ZrSnTe$_{4}$ in #10, nanosheet, number of layers: 2 by HSE06+D3(BJ) (remark: doubtful: the cells may differ in a second way, such as a distortion that only some of them made, so their differences needn't come from the stated change) → density of electronic states g(E) within roughly 0.2 eV on either side of the Fermi level 0.193 states/eV per atom
Au2Ag in I4/mmm, (001) surface, 6.1 Å film by optB86b-vdW (remark: doubtful) → work function φ 5.20 eV
HgZn$_{7}$S$_{4}$Te$_{4}$ in #156, neutral interstitial Cu (Cu$_\text{i}$), 48-atom supercell, referenced to the pure elements by r²SCAN+D3(BJ)-ATM → energy of formation 1.20 eV
Ca$_{3}$LaNi$_{8}$ in #160 by HISS → density of electronic states g(E) within roughly 0.4 eV on either side of the Fermi level 0.413 states/eV per atom
Sc$_{2}$BiSbTe$_{6}$ in #6, nanosheet, number of layers: 2 by r²SCAN+rVV10 (remark: doubtful) → EA 3.49 eV
PdPbF$_{6}$ in #166 by PBEsol → bulk modulus 62 GPa
In$_{2}$PbBr$_{6}$ in #146, neutral interstitial Cu (Cu$_\text{i}$), 36-site supercell by r2SCAN → net spin magnetic moment per cell 1 μB, largest local spin magnetic moment μ$_{spin}$ 0.360 μB
CdAs$_{2}$ in #92, (001) facet, 15.4 Å thick by WC → theoretical minimum vertical band gap 1.149 eV
Ca$_{4}$SnP in #123, neutral Sn vacancy (V$_\text{Sn}$), 24-site supercell by r2SCAN → density of electronic states g(E) within roughly 0.4 eV on either side of the Fermi level 0.486 states/eV per atom
ZrMoN in #129 by PBEsol (remark: without LO-TO splitting) → top zone-centre optical mode 564 cm⁻¹
ordered K$_{0.5}$Na$_{0.5}$C in #62, Sr atom occupying a K lattice site (Sr$_\text{K}$), 1 in every 8 substituted by r2SCAN → net spin magnetic moment per cell 1 μB, largest local spin magnetic moment μ$_{spin}$ 0.113 μB
YAlO$_{3}$ in #62, (001) facet, 5.2 Å thick by BEEF-vdW (remark: doubtful: it includes the strain energy of another functional's geometry) → surface energy γ 1.46 J m⁻²